Calculated properties

Q: What does r²SCAN+rVV10 give for the WSi₂(110)/w-ZnO(0001)/WSi₂(110) heterostructure under short-circuit boundary conditions (8 cation planes thick, tetragonal WSi2 strained to fit the film, abrupt single-domain model, at the interface that the polarization points toward) (remark: not checked against measurements; the electrode is strained by up to 5.8%)?
A: The interfacial Zn–Si contact density (Zn in the film, Si in the electrode) is 9.5 per nm², the minimum Zn(film)–Si(electrode) interatomic distance d_min is 2.64 Å, the mean contact distance between the film's zinc and the electrode's silicon atoms is 2.66 Å, the interfacial Zn–W contact density (Zn in the film, W in the electrode) is 11.1 per nm², the minimum Zn(film)–W(electrode) interatomic distance d_min is 2.70 Å and the mean contact distance between the film's zinc and the electrode's tungsten atoms is 2.95 Å.